Computed values

When EuMn2Sb2 [P-3m1] is calculated with r²SCAN+U, the paramagnetic Curie–Weiss temperature is -484 K.

We ran r²SCAN+U on CrTa2O5N [Cm] and found that its paramagnetic Curie–Weiss temperature is -17 K.

Measurements on YMnO3 (P63cm) find a Curie-Weiss temperature of -475 K (hexagonal). We ran r²SCAN+U on hexagonal yttrium manganite [P63cm] and found that its paramagnetic Curie–Weiss temperature is -89 K.

When CaFe2O(BO3)2 [R32] is calculated with r²SCAN+U, the paramagnetic Curie–Weiss temperature is -680 K.